Calculated properties

When Ca2VO3 (Immm) (+1.6% uniaxial strain along [010], other dimensions held) is calculated with DFT (PBEsol), the magnetization M is 0.00 Bohr magnetons per atom.

We ran PET-MAD-S 1.6 (machine-learned potential) on Sn5Se4Te (I4/mmm) and found that its cell volume per atom is 28.5 Å3/atom.

We ran r2SCAN-L on orthorhombic WNb$_{5}$ (Cmmm) and found that its D(E) averaged from about 0.4 eV below to about 0.4 eV above E$_{F}$ is 1.258 states/eV per atom.

We ran HSE06 hybrid DFT on triclinic HgCu$_{2}$Br$_{3}$I (P1) and found that its computed E$_{gap}$ is 1.75 eV.